Computed values

| Formula | Case | Theory | Remark | Result |
|---|---|---|---|---|
| tantalum disulfide/1L-MoSi2N4 | - | r²SCAN+rVV10 with HSE06 band edges | this method failed a lab check: a barrier's change between two contacts, against spectra | E_c − E_F at the interface 1.969 eV; E_F − E_v at the interface 0.408 eV |
| ScRh/H-terminated diamond(111) | - | DFT (r2SCAN) | - | interface energy E_int 0.74 J/m^2 |
| Ba2Bi2O5(100)/CaZn2As2(10-11) junction | - | r²SCAN+rVV10 | - | work of separation 0.66 J/m^2; d_min (film–substrate) 2.20 Å; interface dipole potential step ΔV -0.59 eV |
| Zn0.8125Mg0.1875S0.1875Se0.8125/gallium arsenide heterojunction on a (110) Ge substrate | - | HSE06 with spin–orbit coupling | this method failed a lab check: barrier for electrons | CBO (second layer relative to the first layer) -0.089 eV |
| Ge in place of Ga at the interface of Al(001) on GaAs(001), ending in As | 1.56×10¹⁴ per cm² | hybrid DFT (HSE06) | an idealized interface; the same calculation in r2SCAN failed its lab check on Si and Ge | electron Schottky barrier height 0.17 eV; p-type Schottky barrier height 1.18 eV |
| crystalline TaC on amorphous HfO2 | - | DFT (r2SCAN) | a learned potential made the glass; this method failed its lab check | Φ_m,eff 3.866 eV |
| niobium trialuminide/AlGaN2(0001) | - | r²SCAN with HSE06 band edges | this method failed its lab check | E_c − E_F at the interface 1.50 eV; E_F − E_v at the interface 2.68 eV |
| lutetium diboride/silicon(100) | - | r²SCAN with HSE06 band edges | this method failed its lab check | E_c − E_F at the interface 0.43 eV; E_F − E_v at the interface 0.69 eV |
| KNbO3/PbSnO3 on PbSnO3(001) | - | a dielectric-dependent hybrid with spin–orbit coupling | - | VBO (first layer relative to the second layer) -0.321 eV; calculated energy gap of the first layer 2.748 eV; calculated energy gap of the second layer 3.003 eV |
| Si0.5625Ge0.40625Sn0.03125/silicon heterojunction on a (110) Si substrate | - | HSE06 with spin–orbit coupling | - | CBO (second layer relative to the first layer) -0.020 eV; VBO (first layer relative to the second layer) 0.560 eV; calculated energy gap of the first layer 0.583 eV; calculated energy gap of the second layer 1.123 eV |
| YRh/aluminum nitride (000-1) | - | r²SCAN with HSE06 band edges | this method failed its lab check | E_c − E_F at the interface 2.76 eV; E_F − E_v at the interface 2.85 eV |
| palladium(111) on a barium sulfate (100) substrate | - | r²SCAN+rVV10 | this method failed a lab check: a work of adhesion's change between two substrates | work of separation 0.55 J/m^2; min(W_sep, 2γ_metal) 0.55 J/m^2; wetting angle 135 deg |